Simulation summary

- perovskite SrTiO₃ with 1 Ga and 1 Ta both substituting for Ti per 4 formula units, energetically preferred among sampled configurations, mechanically free, P4 structure: r²SCAN+rVV10 (remark: not checked against measurements) effective number of neighbours coordinating tantalum 6, maximum atomic displacement of Ta relative to its ideal position 0.01 Å, average Ga–ligand bond length 1.974 Å, d_min of Ga bonds 1.965 Å, effective number of neighbours coordinating gallium 6, maximum atomic displacement of Ga relative to its ideal position 0.01 Å
- polar orthorhombic (Pca21) Hf0.5Zr0.5O2 with Al on 3.12% of the cation sites and Ta on 3.12% of the cation sites, stress-free, one quasi-random Hf15Zr15AlTaO64 cell: r²SCAN+rVV10 effective number of nearest neighbors of Ta 6.5, mean bond distance of Ta to its bonded neighbours 2.043 Å, effective number of nearest neighbors of O 3.4, mean bond distance of O to its bonded neighbours 2.125 Å
- antipolar orthorhombic (Pbca) Hf0.5Zr0.5O2 with Al on 12.5% of the cation sites and Ta on 12.5% of the cation sites, stress-free, one quasi-random Hf12Zr12Al4Ta4O64 cell: r²SCAN+rVV10 effective number of nearest neighbors of Ta 6.7, mean bond distance of Ta to its bonded neighbours 2.045 Å, effective number of nearest neighbors of O 3.3, mean bond distance of O to its bonded neighbours 2.095 Å
- polar orthorhombic (Pca21) Hf₀.₅Zr₀.₅O₂ with La on 6.25% of the cation sites and Ta on 6.25% of the cation sites, (001) film, -2% biaxial strain, one Hf₁₄Zr₁₄La₂Ta₂O₆₄ SQS: r²SCAN+rVV10 effective number of nearest neighbors of Ta 6.6, mean bond distance of Ta to its bonded neighbours 2.036 Å, effective number of nearest neighbors of O 3.3, mean bond distance of O to its bonded neighbours 2.122 Å
- anatase TiO₂ supercell of 16 formula units with 1 La and 1 Ta substituting for Ti, energetically preferred among sampled configurations, mechanically free, C2 structure: r²SCAN+rVV10 (remark: not checked against measurements) effective number of neighbours coordinating tantalum 5.8, maximum atomic displacement of Ta relative to its ideal position 0.00 Å, average La–ligand bond length 2.341 Å, d_min of La bonds 2.324 Å, effective number of neighbours coordinating lanthanum 6, maximum atomic displacement of La relative to its ideal position 0.06 Å
- tetragonal (P42/nmc) HfO2 with Ta on 6.25% of the cation sites and N on 3.12% of the anion sites, stress-free, one quasi-random Hf30Ta2O62N2 cell: r²SCAN+rVV10 (remark: the tetragonal cell is distorted, and is tetragonal only on average) effective number of nearest neighbors of Ta 5.0, mean bond distance of Ta to its bonded neighbours 1.976 Å, effective number of nearest neighbors of Hf 6.5, mean bond distance of Hf to its bonded neighbours 2.129 Å, effective number of nearest neighbors of O 3.2, mean bond distance of O to its bonded neighbours 2.121 Å
- perovskite NaTaO3, (001) film at +3% biaxial strain, space group Cc: r²SCAN+rVV10 (remark: not checked against measurements) effective number of neighbours coordinating tantalum 5.7, maximum atomic displacement of Ta relative to its ideal position 0.14 Å, maximum atomic displacement of O relative to its ideal position 0.42 Å
- Ga/Ta co-substituted rutile TiO₂ (1 Ga and 1 Ta per 16 f.u., each replacing one Ti), lowest arrangement found, stress-free, space group Fmmm: r²SCAN+rVV10 (remark: not checked against measurements) effective number of neighbours coordinating tantalum 6, maximum atomic displacement of Ta relative to its ideal position 0.00 Å, average Ga–ligand bond length 1.970 Å, d_min of Ga bonds 1.970 Å, effective number of neighbours coordinating gallium 6, maximum atomic displacement of Ga relative to its ideal position 0.00 Å
- Hf₀.₅Zr₀.₅O₂:Y,Ta (6.25 and 6.25 cat%, respectively) in the monoclinic P21/c phase, fully relaxed, single Hf₁₄Zr₁₄Y₂Ta₂O₆₄ SQS: r²SCAN+rVV10 effective number of nearest neighbors of Ta 6.6, mean bond distance of Ta to its bonded neighbours 2.046 Å, effective number of nearest neighbors of O 3.4, mean bond distance of O to its bonded neighbours 2.133 Å
- polar orthorhombic (Pca21) Hf₀.₅Zr₀.₅O₂ with Ga on 3.12% of the cation sites and Ta on 3.12% of the cation sites, fully relaxed, single Hf₁₅Zr₁₅GaTaO₆₄ SQS: r²SCAN+rVV10 effective number of nearest neighbors of Ta 6.5, mean bond distance of Ta to its bonded neighbours 2.043 Å, effective number of nearest neighbors of O 3.4, mean bond distance of O to its bonded neighbours 2.128 Å
- t-phase Hf₀.₅Zr₀.₅O₂ (space group P42/nmc) with 12.5 cation% Sc and 12.5 cation% Ta, fully relaxed, single Hf₁₂Zr₁₂Sc₄Ta₄O₆₄ SQS: r²SCAN+rVV10 effective number of nearest neighbors of Ta 5.4, mean bond distance of Ta to its bonded neighbours 1.985 Å, effective number of nearest neighbors of O 3.2, mean bond distance of O to its bonded neighbours 2.115 Å
- Al/Ta co-substituted rutile TiO₂ (1 Al and 1 Ta per 16 f.u., each replacing one Ti), lowest arrangement found, stress-free, space group Fmmm: r²SCAN+rVV10 (remark: not checked against measurements) effective number of neighbours coordinating tantalum 6, maximum atomic displacement of Ta relative to its ideal position 0.00 Å, average Al–ligand bond length 1.911 Å, d_min of Al bonds 1.903 Å, effective number of neighbours coordinating aluminum 6, maximum atomic displacement of Al relative to its ideal position 0.00 Å
- monoclinic (P21/c) HfO2 with Ta on 12.5% of the cation sites and compensating vacancies on 3.12% of the cation sites, stress-free, one quasi-random Hf27Ta4O64 cell: r²SCAN+rVV10 effective number of nearest neighbors of Ta 5.9, mean bond distance of Ta to its bonded neighbours 2.011 Å, effective number of nearest neighbors of Hf 6.7, mean bond distance of Hf to its bonded neighbours 2.122 Å, effective number of nearest neighbors of O 3.3, mean bond distance of O to its bonded neighbours 2.108 Å
- Hf₀.₅Zr₀.₅O₂ in the monoclinic P21/c phase, Ta substituting on 6.25% of cation sites and N on 3.12% of anion sites, fully relaxed, single Hf₁₅Zr₁₅Ta₂O₆₂N₂ SQS: r²SCAN+rVV10 effective number of nearest neighbors of Ta 6.5, mean bond distance of Ta to its bonded neighbours 2.059 Å, effective number of nearest neighbors of Hf 6.7, mean bond distance of Hf to its bonded neighbours 2.128 Å, effective number of nearest neighbors of Zr 6.7, mean bond distance of Zr to its bonded neighbours 2.141 Å
- (In,Ta)-codoped Hf₀.₅Zr₀.₅O₂ in the non-polar Pbcn phase, with In on 6.25% and Ta on 6.25% of cation sites, fully relaxed, single Hf₁₄Zr₁₄In₂Ta₂O₆₄ SQS: r²SCAN+rVV10 effective number of nearest neighbors of Ta 5.7, mean bond distance of Ta to its bonded neighbours 1.986 Å, effective number of nearest neighbors of O 2.9, mean bond distance of O to its bonded neighbours 2.082 Å
- CaTiO₃ perovskite with 2 Ta on Ti sites and 1 calcium vacancy per 8 f.u., energetically preferred among sampled configurations, mechanically free, P1 structure: r²SCAN+rVV10 (remark: not checked against measurements) effective number of neighbours coordinating tantalum 5.9, maximum atomic displacement of Ta relative to its ideal position 0.09 Å, average Ti–ligand bond length 1.946 Å, d_min of Ti bonds 1.795 Å, effective number of neighbours coordinating titanium 5.7, maximum atomic displacement of Ti relative to its ideal position 0.15 Å